crystal & symmetry & case & functional & remark & result \\
\hline
BCRu & #38 & - & LDA & - & average volume per atom 9 Å³ per atom \\
Cd$_{2}$Hg$_{2}$S$_{5}$Zn & #119 & As$_\text{S}$ defect (next to 2 Hg and 2 Zn), with 10% arsenic & HSE06 & - & computed largest gap near E$_{F}$ 0.974 eV; computed HOMO-LUMO gap 0.000 eV \\
Ag$_{2}$Al$_{2}$Cu & #44 & (010) facet, 3.8 Å thick film & LDA & doubtful & electronic density of states near the Fermi level (within about 0.2 eV) 0.341 states/eV per atom \\
HfSe$_{10}$Zr & #38 & - & r2SCAN+D3(BJ) & - & alloy formation enthalpy from the Cmcm parent compounds ZrSe$_{5}$ and HfSe$_{5}$ 0.072 meV/atom \\
RhTa$_{2}$Ti$_{8}$ & #2 & Mn$_\text{Ti}$ defect (next to 1 Rh, 1 Ta and 9 Ti), sublattice concentration 1/24 & HSE03 & - & electronic density of states near the Fermi level (within about 0.4 eV) 0.916 states/eV per atom \\
monoclinic tungsten diphosphide & - & - & SOGGA & doubtful: it includes the strain energy of another functional's geometry & E$_{form}$ -0.5 eV atom⁻¹ \\
CNVZr & #166 & (11-20) facet, 6.2 Å thick film & PBEsol & - & surface energy σ 2.6 J/m2 \\
antimony phosphide (SbP) & #160 & sheet, 1 ML & PBEsol+D3(BJ) & - & cleaving energy 1.2 J/m2 \\
Se$_{2}$TeZn$_{3}$ & #119 & (100) facet, 8.2 Å thick film & r2SCAN+SOC & - & IP 5.6 eV \\
Zr4FeAg & P4/mcc & - & HSE06 & - & computed bandgap energy 0.0 eV \\
Ag7Cu2 & P-1 & (100) surface, 9.3 Å film & LDA & - & workfunction 4.4 eV \\
Mg3NbCo8 & P3m1 & neutral Co-on-Mg antisite (next to 12 Co, 3 Mg and 1 Nb), 36-atom cell & r2SCAN & - & electronic density of states near the Fermi level (within about 0.4 eV) 0.846 states/eV per atom; DOS spin polarization near E$_{F}$ -49.88 %; net μ$_{spin}$ per cell 39.08 μ_B; maximum site-projected spin moment 1.998 μ_B \\
SrCa2PdAl3Ge2 & Amm2 & - & HSE06 & - & bulk modulus 65 GPa \\
GaMnNiPd & #119 & (100) facet, 7.6 Å thick film & MGGAC & - & magnetic moment per atom 1.2 μB per atom \\
AgPtCuAl5 & Cmcm & - & r2SCAN & - & mean Pt–neighbor distance (12 nearest neighbors) 2.765 angstrom \\
Mn2Co4Ga2C & - & (101) film, about 8 Å thick (on the ordered crystal's own axes), with Rh for the outermost Co & r2SCAN & doubtful & workfunction 4.6 eV \\
cuprous aluminum tetrachloride (CuAlCl$_{4}$) & #82 & Zn$_\text{Al}$ defect, sublattice concentration 1/5 & PBEsol & - & a 5.625 angstrom; lattice constant c 9.563 angstrom; ⟨d⟩ from the doped site to its 4 NNs 2.261 angstrom; per-atom volume change ΔV/V$_{0}$ 2.312 % \\
Cu$_{6}$MnO$_{8}$ & #139 & Li$_\text{Cu}$ defect, sublattice concentration 1/12 & r2SCAN+rVV10 & doubtful: the result may have an error that comes from the set-up or the analysis & maximum site-projected spin moment 3.486 μ_B \\
Zr3Rh2AuAl3 & P-62m & (10-10) surface, 12.5 Å film & MS-B86bl & - & electronic density of states near the Fermi level (within about 0.2 eV) 0.617 states/eV per atom \\
GeSi$_{2}$Ti$_{2}$V & #65 & (100) facet, 10.6 Å thick film & r2SCAN+SOC & doubtful: it includes the strain energy of another functional's geometry & surface energy σ 1.6 J/m2 \\
C$_{2}$HfNTi$_{2}$ & #107 & (110) facet, 4.4 Å thick film & optB88-vdW & - & electronic density of states near the Fermi level (within about 0.2 eV) 0.311 states/eV per atom \\
MgPd$_{2}$ & #62 & (001) facet, 12.2 Å thick film & PET-OMat-S (machine-learned potential) & - & surface energy σ 1.3 J/m2 \\
Ge$_{2}$NiYZn & #119 & (100) facet, 8.0 Å thick film & BEEF-vdW & - & workfunction 4.2 eV \\
MnO$_{4}$Pd & #2 & - & r2SCAN & - & maximum site-projected spin moment 2.520 μ_B \\